Computed values

Task: estimate the PBEsol result for Sn7 Ti10 in P-31m, #162.
Answer: bulk modulus B 116 GPa

Task: estimate the MACE-MPA-0 (machine-learned potential) result for Hf1 O12 Sn3 Zn4 in P-1, #2.
Answer: bulk modulus B 175 GPa

Task: estimate the PBEsol result for Ag1 Cd1 In2 Na1 S6 Zn1 in Pm, #6.
Answer: bulk modulus B 54 GPa

Q: What does PET-OMat-S (machine-learned potential) give for BaCoGa6 in P4/mmm?
A: The bulk modulus B is 60 GPa.

Task: estimate the MACE-MPA-0 (machine-learned potential) result for Ga1 O1 Y3 in Cmcm, #63.
Answer: bulk modulus B 72 GPa

Task: estimate the PBEsol result for Ti3PN in Cmcm.
Answer: bulk modulus B 206 GPa

Task: estimate the PBEsol result for Ag1 F6 Ge1 Tl1 in P312, #149.
Answer: bulk modulus B 26 GPa

Task: estimate the PET-OMat-S (machine-learned potential) result for Ir4 Mn1 Ru1 in P2/m, #10.
Answer: bulk modulus B 224 GPa

Task: estimate the PBEsol result for CdZnHg2STe3 in Amm2.
Answer: bulk modulus B 48 GPa

Q: What does PET-MAD-S 1.6 (machine-learned potential) give for Cs3H2F in I4/mmm?
A: The bulk modulus B is 12 GPa.

Task: estimate the HSE06 result for Ca2Pd3Pt3Al4 in Cmmm.
Answer: bulk modulus B 127 GPa

Task: estimate the vdW-DF2 result for Br3 Ca3 P1 in Pm-3m, #221.
Answer: bulk modulus B 36 GPa